Relaxed structures from a DFT study of these cases:
- a Si dangling bond (backed by three N) with added S near the interface of SiO2 on Si3N4
- a Si dangling bond (backed by three N) near the interface of SiO2 on Si3N4

They can include metastable forms and reference structures, such as a clean host or a free molecule. Learned potentials proposed many of the starting structures, and made any amorphous part.

A periodic cell (H10N81O75SSi97, net moment 1 μB), relaxed in r2SCAN:
264
Lattice="11.3 0 0 0 11.3 0 0.0291 0.0511 25.4063" pbc="T T T"
Si 6.886 8.578 0.123
O 6.287 10.091 0.07
O 8.975 5.88 0.343
N 1.781 6.409 0.317
Si 3.209 9.679 0.263
O 10.53 10.538 0.313
N 10.715 7.823 0.396
Si 9.617 2.174 0.672
O 5.006 5.848 0.674
N 4.19 8.294 0.656
O 11.072 2.87 0.907
N 1.692 9.195 0.885
Si 1.146 1.948 1.041
Si 6.123 4.724 1.027
N 3.78 11.07 1.081
N 8.298 3.022 1.295
Si 3.462 3.765 1.32
Si 5.514 10.813 1.26
Si 9.999 6.579 1.385
N 6.278 0.932 1.631
O 2.538 2.479 1.673
N 5.08 3.435 1.687
N 6.663 7.893 1.681
N 9.258 0.788 1.814
Si 1.502 6.067 1.941
Si 10.626 11.06 1.882
N 11.177 5.453 1.979
Si 7.777 1.519 2.088
N 0.668 0.826 2.216
Si 5.031 8.258 2.191
N 2.707 4.915 2.333
N 7.09 5.225 2.386
Si 1.31 9.097 2.582
Si 5.508 2.071 2.702
N 5.178 9.873 2.744
Si 8.005 3.836 2.789
H 3.858 6.346 2.903
Si 7.383 6.884 2.86
N 9.134 7.073 2.874
N 10.992 9.701 2.852
Si 3.766 10.887 2.869
H 10.27 8.994 2.954
N 1.471 7.447 3.077
N 4.441 7.085 3.282
N 7.054 2.485 3.408
Si 10.937 4.59 3.454
N 2.383 10.091 3.539
N 4.328 1.122 3.603
N 0.844 3.405 3.729
Si 0.674 1.68 3.81
N 9.431 3.862 3.762
Si 2.378 4.192 3.86
H 9.718 1.943 4.148
N 10.424 1.283 4.44
Si 9.621 6.726 4.537
N 6.741 7.375 4.457
N 11.108 5.957 4.629
Si 1.329 6.796 4.723
N 2.41 5.548 4.837
Si 5.115 7.002 4.833
N 1.942 1.124 4.857
N 3.507 3.424 4.861
Si 3.544 1.769 5.035
Si 1.814 10.722 5.054
H 7.436 2.407 5.231
N 8.369 5.609 5.151
Si 8.966 4.066 5.477
N 4.571 8.381 5.73
N 0.27 10.456 5.669
Si 10.25 0.355 5.812
Si 7.688 6.965 5.844
N 9.209 7.859 5.812
N 4.87 5.653 5.949
N 8.082 2.693 5.978
Si 3.369 4.769 6.061
N 1.667 7.668 6.187
H 10.793 5.047 6.384
S 5.659 9.492 6.398
N 2.851 10.197 6.359
N 8.934 10.694 6.373
N 4.213 1.436 6.635
Si 3.116 8.505 6.611
N 10.103 4.364 6.678
Si 9.423 9.105 6.948
Si 4.052 11.113 7.129
N 10.763 0.908 7.324
N 6.883 6.75 7.34
N 2.247 5.186 7.425
Si 5.768 5.327 7.387
Si 0.433 10.73 7.376
Si 7.464 2.499 7.571
N 6.114 3.603 7.641
Si 1.823 6.791 7.742
N 6.834 0.826 7.918
Si 8.131 10.937 7.905
Si 4.563 2.743 7.954
N 10.896 9.341 7.958
Si 6.639 8.27 8.136
N 8.05 9.164 8.083
N 3.251 7.724 8.166
N 1.629 0.316 8.253
N 0.514 3.237 8.297
Si 10.202 3.879 8.271
Si 0.491 1.579 8.468
N 8.903 2.777 8.564
Si 1.9 4.102 8.681
N 4.929 5.608 8.837
N 4.184 10.912 8.816
N 3.163 3.067 8.912
N 0.657 7.016 9.007
Si 5.668 0.484 9.243
Si 0.307 8.67 9.344
N 8.946 11.314 9.34
Si 4.322 7.09 9.401
H 5.279 5.02 9.586
N 10.186 4.972 9.599
N 5.677 8.202 9.567
Si 2.577 11.052 9.555
Si 9.4 1.626 9.737
N 5.105 1.986 9.652
N 1.746 9.588 9.938
N 11.096 1.414 10.063
H 9.331 4.986 10.136
N 1.667 4.846 10.227
Si 0.24 5.8 10.241
N 6.463 10.761 10.343
Si 3.588 2.352 10.43
N 2.433 1.048 10.784
Si 8.039 11.308 10.776
N 10.915 8.757 10.915
Si 5.859 9.259 10.923
N 3.822 6.587 10.994
N 8.412 1.718 11.116
H 8.792 7.135 11.073
Si 2.922 5.081 11.36
Si 0.654 0.952 11.453
Si 1.172 9.28 11.525
N 3.688 3.547 11.724
Si 9.977 7.622 11.793
N 11.157 6.318 11.871
O 7.041 8.843 11.986
N 4.448 9.264 11.955
Si 3.754 7.704 12.316
N 0.927 10.742 12.337
N 8.695 10.857 12.317
N 2.031 8.076 12.454
Si 9.073 1.262 12.609
N 10.776 1.67 12.68
O 2.252 5.486 12.8
O 5.629 4.802 12.911
Si 1.148 6.663 12.963
Si 7.435 10.022 13.074
N 6.074 11.135 13.106
Si 4.545 3.609 13.268
N 9.623 8.253 13.345
Si 4.591 10.313 13.377
H 10.187 9.074 13.545
O 5.421 2.317 13.646
O 3.239 11.183 13.611
N 4.671 7.106 13.738
O 8.042 1.691 13.816
Si 6.034 6.023 13.893
O 7.477 6.822 13.879
Si 1.673 10.794 13.867
Si 6.494 1.209 14.05
Si 0.134 1.955 14.2
O 1.265 3.098 14.19
O 0.811 6.903 14.541
Si 8.427 7.999 14.541
O 3.631 3.819 14.648
O 0.878 0.601 14.702
O 1.478 9.46 14.729
N 7.576 9.495 14.708
N 4.843 9.58 14.939
Si 4.516 7.944 15.246
O 10.311 2.327 15.278
O 6.235 5.201 15.289
Si 2.288 3.317 15.443
Si 1.518 8.037 15.478
O 6.353 0.568 15.554
Si 6.277 10.218 15.683
O 3.044 7.64 15.818
O 9.133 7.768 15.972
O 2.462 1.887 16.255
O 5.624 7.41 16.333
O 1.522 4.355 16.485
Si 6.332 5.979 16.698
O 10.485 5.756 16.832
Si 10.265 2.023 16.86
O 0.822 8.22 16.914
O 8.773 1.533 17.159
Si 9.303 6.779 17.235
O 0.103 0.97 17.28
O 7.815 6.112 17.344
O 6.168 9.939 17.283
Si 1.71 0.897 17.368
Si 0.215 4.666 17.443
O 1.983 10.57 17.475
O 10.602 3.359 17.677
O 5.459 5.104 17.697
Si 1.229 9.256 18.11
O 4.687 2.754 18.325
Si 7.975 1.774 18.535
O 7.281 3.239 18.537
O 9.683 7.499 18.649
Si 5.838 10.754 18.649
O 6.833 0.695 18.725
O 2.269 1.561 18.739
Si 5.797 3.881 18.682
O 11.101 9.719 18.726
O 4.377 0.132 18.772
O 0.621 5.159 18.915
Si 3.839 1.624 19.12
O 2.094 8.4 19.213
Si 9.986 8.846 19.516
O 9.051 1.494 19.699
O 8.569 9.59 19.723
O 6.039 9.823 19.964
O 5.724 4.573 20.13
O 3.83 6.525 20.171
Si 0.759 4.968 20.514
Si 2.518 7.45 20.48
O 3.958 2.103 20.655
O 1.857 3.793 20.709
Si 7.404 9.818 20.843
Si 4.839 5.574 21.036
O 1.335 6.429 20.974
O 10.599 8.722 21.023
Si 8.983 0.973 21.228
O 10.676 4.518 21.293
Si 3.149 3.218 21.497
O 7.694 11.293 21.5
O 10.267 0.052 21.565
O 2.931 8.424 21.719
O 5.827 6.499 21.888
O 8.963 2.385 22.027
O 4.009 4.517 21.952
O 7.357 8.648 21.961
Si 10.862 9.944 22.087
O 1.145 10.231 22.289
Si 10.069 3.505 22.452
O 2.681 2.414 22.795
Si 6.859 7.335 22.794
Si 2.198 9.188 22.931
O 11.299 2.594 22.956
O 8.113 6.39 23.218
O 10.184 9.456 23.461
Si 1.411 2.862 23.658
O 9.389 4.271 23.713
O 1.429 4.546 23.719
O 1.293 8.131 23.776
O 3.648 6.457 23.924
O 3.195 9.855 24.027
N 6.124 7.727 24.283
Si 8.348 5.298 24.409
Si 2.516 5.436 24.549
H 9.505 1.745 24.706
O 1.508 1.805 24.888
O 6.943 4.67 24.976
Si 4.715 7.088 25.004
Si 9.982 9.237 25.041
O 3.316 4.172 25.179
O 8.448 8.87 25.215
Si 1.078 7.94 25.364

A periodic cell (H10N81O75SSi97, charge +1), relaxed in r2SCAN:
264
Lattice="11.3 0 0 0 11.3 0 0.0291 0.0511 25.4063" pbc="T T T"
Si 6.88 8.612 0.123
O 6.284 10.127 0.079
O 8.972 5.895 0.345
N 1.786 6.438 0.316
Si 3.202 9.72 0.254
O 10.515 10.568 0.316
N 10.715 7.85 0.398
Si 9.604 2.204 0.669
O 4.993 5.886 0.685
N 4.182 8.333 0.66
O 11.057 2.898 0.924
N 1.683 9.236 0.871
Si 1.132 1.976 1.046
Si 6.11 4.758 1.022
N 3.771 11.11 1.085
N 8.281 3.049 1.292
Si 3.456 3.782 1.305
Si 5.503 10.846 1.264
Si 9.996 6.603 1.373
N 6.263 0.962 1.651
O 2.528 2.505 1.684
N 5.071 3.467 1.695
N 6.65 7.934 1.69
N 9.246 0.822 1.824
Si 1.501 6.094 1.932
Si 10.608 11.091 1.88
N 11.178 5.478 1.976
Si 7.766 1.55 2.092
N 0.656 0.854 2.227
Si 5.018 8.301 2.193
N 2.703 4.926 2.33
N 7.077 5.255 2.385
Si 1.294 9.148 2.559
Si 5.501 2.11 2.71
Si 7.994 3.867 2.781
Si 7.376 6.911 2.846
N 5.162 9.915 2.758
H 3.863 6.373 2.892
N 9.126 7.089 2.87
H 10.263 9.017 2.931
N 10.976 9.736 2.855
Si 3.752 10.937 2.87
N 1.442 7.498 3.053
N 4.427 7.119 3.286
N 7.046 2.522 3.415
Si 10.926 4.61 3.438
N 2.37 10.13 3.532
N 4.304 1.193 3.63
N 0.828 3.42 3.735
Si 0.66 1.693 3.818
N 9.426 3.878 3.751
Si 2.347 4.203 3.846
H 9.691 1.915 4.137
N 10.418 1.294 4.46
Si 9.602 6.734 4.527
N 6.743 7.376 4.463
N 11.093 5.98 4.625
N 2.369 5.627 4.74
Si 1.278 6.868 4.683
Si 5.12 7.027 4.822
N 1.931 1.147 4.886
N 3.412 3.477 4.999
Si 3.524 1.805 5.085
Si 1.813 10.739 5.053
H 7.413 2.438 5.216
N 8.365 5.604 5.162
Si 8.972 4.064 5.465
N 4.583 8.388 5.74
N 0.274 10.45 5.672
Si 10.252 0.346 5.816
Si 7.686 6.96 5.848
N 9.2 7.856 5.814
N 8.059 2.709 5.972
Si 3.277 4.95 5.954
N 4.836 5.665 5.964
N 1.677 7.666 6.184
N 2.863 10.202 6.347
H 10.812 5.024 6.355
S 5.67 9.495 6.406
N 8.935 10.685 6.377
Si 3.121 8.513 6.608
N 4.224 1.433 6.679
N 10.131 4.334 6.653
Si 9.425 9.093 6.949
Si 4.064 11.093 7.134
N 10.764 0.894 7.333
N 6.872 6.735 7.34
N 2.303 5.173 7.389
Si 5.755 5.332 7.397
Si 0.43 10.713 7.381
Si 7.468 2.488 7.56
N 6.048 3.568 7.623
Si 1.84 6.79 7.736
N 6.83 0.814 7.937
Si 8.141 10.922 7.91
N 10.9 9.319 7.956
Si 4.684 2.558 8.095
Si 6.647 8.257 8.149
N 8.057 9.148 8.088
N 1.637 0.294 8.249
Si 10.234 3.854 8.248
N 3.263 7.719 8.159
N 0.566 3.217 8.264
Si 0.502 1.56 8.467
N 8.904 2.773 8.55
Si 1.955 4.074 8.649
N 4.911 5.595 8.836
N 4.191 10.879 8.822
N 3.26 3.076 8.871
N 0.671 6.986 8.99
Si 5.691 0.397 9.276
Si 0.313 8.644 9.342
N 8.961 11.304 9.336
Si 4.326 7.086 9.41
N 10.224 4.929 9.587
H 5.251 5.004 9.587
N 5.691 8.176 9.576
Si 2.575 11.029 9.557
Si 9.401 1.62 9.734
N 5.126 1.9 9.715
N 1.75 9.565 9.933
N 11.099 1.421 10.056
H 9.368 4.946 10.123
N 1.716 4.827 10.185
Si 0.27 5.765 10.231
N 6.506 10.696 10.348
Si 3.588 2.34 10.446
N 2.427 1.053 10.761
Si 8.071 11.278 10.785
N 10.922 8.725 10.91
N 3.836 6.578 10.996
Si 5.885 9.211 10.952
N 8.417 1.695 11.112
H 8.805 7.095 11.069
Si 2.947 5.071 11.353
Si 0.642 0.946 11.457
Si 1.176 9.261 11.525
N 3.708 3.535 11.714
Si 9.987 7.585 11.793
N 11.181 6.287 11.855
O 7.067 8.809 12.008
N 4.464 9.244 11.957
Si 3.764 7.69 12.328
N 0.938 10.733 12.321
N 8.717 10.839 12.325
N 2.039 8.057 12.444
Si 9.08 1.252 12.614
N 10.782 1.665 12.676
O 2.261 5.462 12.784
O 5.631 4.79 12.914
Si 1.161 6.642 12.961
Si 7.454 10.004 13.088
N 6.092 11.118 13.095
Si 4.556 3.595 13.279
N 9.633 8.215 13.344
Si 4.607 10.3 13.38
O 5.425 2.295 13.633
H 10.221 9.015 13.562
O 3.249 11.167 13.59
N 4.673 7.091 13.743
O 8.047 1.682 13.812
Si 6.037 6.007 13.907
O 7.479 6.802 13.889
Si 1.684 10.783 13.86
Si 6.502 1.192 14.048
Si 0.142 1.949 14.203
O 1.271 3.092 14.188
O 0.827 6.887 14.534
Si 8.436 7.976 14.549
O 3.635 3.803 14.644
O 0.887 0.591 14.687
O 1.486 9.444 14.708
N 7.589 9.479 14.717
N 4.855 9.569 14.937
O 10.313 2.314 15.272
O 6.227 5.183 15.3
Si 4.523 7.935 15.252
Si 2.29 3.309 15.449
O 6.361 0.552 15.547
Si 1.524 8.028 15.478
Si 6.287 10.204 15.693
O 3.05 7.635 15.82
O 9.148 7.757 15.974
O 2.46 1.877 16.253
O 5.638 7.404 16.328
O 1.532 4.354 16.483
Si 6.337 5.971 16.707
O 10.495 5.752 16.835
Si 10.266 2.019 16.859
O 0.822 8.221 16.906
O 8.768 1.544 17.153
Si 9.312 6.771 17.244
O 0.101 0.959 17.271
O 7.823 6.103 17.34
O 6.162 9.934 17.289
Si 1.708 0.892 17.373
Si 0.225 4.663 17.446
O 1.984 10.566 17.472
O 10.616 3.353 17.673
O 5.456 5.114 17.713
Si 1.227 9.254 18.108
O 4.677 2.764 18.335
Si 7.97 1.782 18.531
O 7.273 3.245 18.539
O 6.832 0.697 18.714
O 2.262 1.563 18.742
Si 5.792 3.886 18.694
O 9.684 7.496 18.656
O 11.099 9.716 18.722
Si 5.832 10.76 18.652
O 4.372 0.14 18.773
O 0.629 5.158 18.917
Si 3.831 1.63 19.127
O 2.092 8.399 19.208
Si 9.983 8.848 19.517
O 9.048 1.504 19.694
O 8.566 9.592 19.722
O 6.035 9.832 19.967
O 5.723 4.577 20.144
O 3.83 6.532 20.178
Si 0.757 4.977 20.518
Si 2.518 7.457 20.48
O 3.948 2.106 20.664
O 1.85 3.799 20.723
Si 7.402 9.83 20.84
Si 4.837 5.581 21.045
O 1.334 6.438 20.978
O 10.597 8.736 21.026
Si 8.977 0.987 21.223
O 10.671 4.533 21.296
Si 3.146 3.226 21.505
O 7.691 11.306 21.496
O 10.264 0.071 21.564
O 2.929 8.44 21.715
O 5.82 6.509 21.904
O 8.955 2.4 22.024
O 4.004 4.526 21.963
O 7.352 8.666 21.966
Si 10.859 9.963 22.082
O 1.141 10.253 22.287
Si 10.058 3.52 22.448
O 2.675 2.429 22.808
Si 6.852 7.356 22.796
Si 2.199 9.211 22.921
O 11.286 2.613 22.967
O 8.11 6.419 23.227
O 10.183 9.478 23.462
Si 1.401 2.882 23.658
O 9.375 4.284 23.714
O 1.42 4.567 23.727
O 1.296 8.152 23.772
O 3.646 6.486 23.925
O 3.194 9.884 24.021
N 6.119 7.757 24.289
Si 8.341 5.318 24.405
Si 2.515 5.461 24.539
H 9.499 1.766 24.708
O 1.496 1.833 24.898
O 6.93 4.701 24.977
Si 4.707 7.123 25.005
Si 9.976 9.264 25.038
O 3.321 4.197 25.17
O 8.446 8.894 25.233
Si 1.077 7.968 25.355

A periodic cell (H10N81O75SSi97, net moment 1 μB), relaxed in r2SCAN:
264
Lattice="11.3 0 0 0 11.3 0 0.0291 0.0511 25.4063" pbc="T T T"
Si 6.881 8.614 0.144
O 6.29 10.13 0.076
O 8.986 5.893 0.342
N 1.788 6.444 0.326
Si 3.205 9.723 0.265
O 10.513 10.571 0.311
N 10.715 7.85 0.397
Si 9.609 2.214 0.674
O 4.992 5.895 0.7
N 4.184 8.338 0.678
O 11.064 2.906 0.922
N 1.684 9.241 0.873
Si 6.116 4.773 1.036
Si 1.136 1.982 1.052
N 3.769 11.122 1.078
N 8.288 3.064 1.289
Si 3.46 3.795 1.31
Si 5.503 10.863 1.252
Si 10 6.604 1.384
N 6.262 0.983 1.629
O 2.535 2.513 1.673
N 5.076 3.482 1.692
N 6.655 7.938 1.71
N 9.245 0.829 1.813
Si 1.506 6.101 1.948
Si 10.609 11.097 1.879
N 11.184 5.478 1.98
Si 7.765 1.563 2.084
N 0.658 0.856 2.224
Si 5.027 8.32 2.216
N 2.707 4.933 2.335
N 7.086 5.267 2.394
Si 1.304 9.153 2.569
Si 5.5 2.122 2.703
N 5.176 9.941 2.735
Si 8.004 3.877 2.788
N 10.982 9.74 2.843
Si 7.38 6.922 2.886
N 9.135 7.102 2.866
H 10.27 9.023 2.949
Si 3.764 10.955 2.878
H 3.855 6.446 3.006
N 1.446 7.504 3.064
N 7.048 2.529 3.405
Si 10.939 4.604 3.447
N 4.445 7.189 3.359
N 2.389 10.132 3.534
N 4.297 1.22 3.613
N 0.841 3.41 3.735
N 9.44 3.863 3.75
Si 0.66 1.681 3.832
Si 2.357 4.204 3.852
H 9.7 1.933 4.156
N 10.409 1.28 4.455
Si 9.612 6.723 4.521
N 6.772 7.417 4.506
N 11.107 5.971 4.623
N 2.377 5.627 4.739
Si 1.293 6.87 4.706
N 1.935 1.134 4.886
Si 5.147 7.132 4.912
N 3.434 3.492 4.994
Si 3.522 1.817 5.088
N 8.361 5.605 5.106
Si 1.815 10.717 5.066
H 7.407 2.444 5.199
Si 8.96 4.072 5.466
N 0.254 10.434 5.637
Si 10.229 0.315 5.808
N 9.246 7.813 5.822
Si 7.713 6.945 5.892
N 4.702 8.456 5.911
S 5.585 9.973 5.925
N 8.047 2.711 5.958
Si 3.295 4.969 5.958
N 4.836 5.723 6
N 1.723 7.646 6.204
H 10.76 5.07 6.396
N 2.774 10.172 6.416
N 8.914 10.648 6.355
N 4.177 1.456 6.676
N 10.09 4.364 6.678
Si 3.174 8.513 6.667
Si 9.432 9.071 6.935
Si 4.11 11.073 7.035
N 10.757 0.866 7.311
Si 0.46 10.691 7.347
N 2.301 5.152 7.389
Si 5.784 5.285 7.405
N 6.996 6.554 7.39
Si 7.443 2.451 7.541
N 6.019 3.52 7.604
Si 1.855 6.773 7.753
N 6.796 0.788 7.905
N 10.912 9.308 7.938
Si 8.035 10.817 7.856
N 7.997 9.049 7.98
Si 4.649 2.525 8.08
N 1.621 0.299 8.246
N 3.266 7.686 8.203
N 0.537 3.2 8.27
Si 10.206 3.836 8.259
Si 0.476 1.537 8.452
N 8.887 2.736 8.525
Si 1.936 4.053 8.643
Si 7.238 7.702 8.723
N 4.939 5.555 8.846
N 4.185 10.828 8.751
N 3.244 3.066 8.881
N 0.658 6.967 8.99
Si 5.659 0.344 9.235
Si 0.309 8.629 9.326
N 8.891 11.238 9.28
Si 4.376 7.06 9.404
Si 2.584 11.005 9.51
H 5.249 4.949 9.596
N 10.211 4.896 9.607
N 5.758 8.093 9.624
Si 9.371 1.547 9.674
N 5.095 1.847 9.694
N 1.746 9.551 9.918
N 11.063 1.36 10.032
H 9.317 5.055 10.052
N 1.698 4.804 10.185
Si 0.259 5.747 10.229
N 6.47 10.67 10.346
Si 3.576 2.31 10.434
N 2.417 1.023 10.746
Si 8.04 11.242 10.751
N 10.92 8.706 10.902
Si 5.878 9.174 10.947
N 3.833 6.548 10.992
N 8.403 1.653 11.067
H 8.8 7.076 11.111
Si 2.941 5.053 11.339
Si 0.635 0.912 11.422
Si 1.178 9.241 11.506
N 3.704 3.513 11.706
Si 9.995 7.573 11.804
N 11.183 6.272 11.861
O 7.06 8.793 12.022
N 4.458 9.221 11.957
Si 3.761 7.664 12.314
N 0.93 10.708 12.311
N 8.707 10.816 12.298
N 2.039 8.042 12.442
Si 9.071 1.229 12.566
N 10.774 1.641 12.65
O 2.264 5.442 12.781
O 5.634 4.776 12.916
Si 1.167 6.625 12.954
Si 7.449 9.998 13.077
N 6.084 11.107 13.093
Si 4.549 3.582 13.261
N 9.651 8.207 13.36
Si 4.601 10.283 13.367
O 5.42 2.287 13.633
H 10.229 9.016 13.571
O 3.244 11.15 13.587
N 4.674 7.076 13.745
O 8.045 1.67 13.774
Si 1.677 10.767 13.842
Si 6.038 5.996 13.904
O 7.482 6.795 13.903
Si 6.502 1.184 14.028
Si 0.129 1.929 14.174
O 1.253 3.08 14.177
O 0.84 6.868 14.535
Si 8.439 7.977 14.547
O 3.627 3.79 14.632
O 0.885 0.58 14.672
O 1.48 9.436 14.709
N 7.594 9.48 14.712
N 4.857 9.562 14.932
Si 4.527 7.928 15.246
O 10.303 2.29 15.253
O 6.228 5.174 15.303
Si 2.28 3.299 15.427
O 6.369 0.552 15.537
Si 1.529 8.018 15.469
Si 6.29 10.204 15.678
O 3.055 7.635 15.824
O 9.137 7.766 15.986
O 2.454 1.872 16.243
O 5.639 7.4 16.331
O 1.526 4.345 16.469
Si 6.338 5.968 16.704
Si 10.263 2.011 16.839
O 10.494 5.754 16.83
O 0.826 8.211 16.902
O 8.766 1.539 17.149
Si 9.309 6.771 17.243
O 0.099 0.957 17.266
O 7.824 6.096 17.344
O 6.166 9.94 17.28
Si 1.706 0.888 17.361
Si 0.221 4.657 17.43
O 1.982 10.563 17.469
O 10.606 3.35 17.647
O 5.461 5.113 17.716
Si 1.228 9.247 18.099
O 4.683 2.765 18.342
Si 7.975 1.779 18.529
O 7.279 3.243 18.546
Si 5.836 10.76 18.643
O 6.833 0.698 18.716
O 2.263 1.56 18.73
Si 5.797 3.888 18.699
O 9.685 7.487 18.661
O 11.1 9.707 18.718
O 4.375 0.141 18.771
O 0.625 5.142 18.905
Si 3.83 1.629 19.124
O 2.097 8.399 19.204
Si 9.986 8.841 19.519
O 9.055 1.497 19.689
O 8.569 9.585 19.726
O 6.038 9.831 19.959
O 5.73 4.582 20.148
O 3.833 6.533 20.18
Si 0.754 4.972 20.507
Si 2.518 7.457 20.477
O 3.939 2.102 20.663
O 1.85 3.799 20.716
Si 7.401 9.828 20.84
Si 4.84 5.584 21.049
O 1.33 6.435 20.961
O 10.603 8.733 21.027
Si 8.983 0.983 21.221
O 10.667 4.532 21.285
Si 3.142 3.226 21.505
O 7.694 11.305 21.49
O 10.267 0.064 21.563
O 2.922 8.437 21.715
O 5.818 6.512 21.911
O 8.961 2.397 22.017
O 4.004 4.525 21.958
O 7.341 8.669 21.969
Si 10.861 9.957 22.09
O 1.143 10.248 22.294
Si 10.057 3.524 22.446
O 2.671 2.435 22.809
Si 6.847 7.362 22.811
Si 2.199 9.205 22.931
O 11.29 2.626 22.963
O 8.109 6.427 23.23
O 10.178 9.473 23.464
Si 1.401 2.893 23.666
O 9.364 4.29 23.701
O 1.423 4.578 23.729
O 1.294 8.148 23.777
O 3.648 6.494 23.934
O 3.199 9.874 24.025
N 6.118 7.76 24.303
Si 8.341 5.326 24.411
Si 2.516 5.471 24.551
H 9.507 1.784 24.708
O 1.492 1.838 24.898
O 6.928 4.719 24.982
Si 4.705 7.131 25.024
Si 9.976 9.262 25.045
O 3.323 4.205 25.171
O 8.445 8.89 25.233
Si 1.078 7.972 25.365
